Computed values

r²SCAN+rVV10 gives La7PdCl12 in P-1 a volume of 29.6 Å³/atom.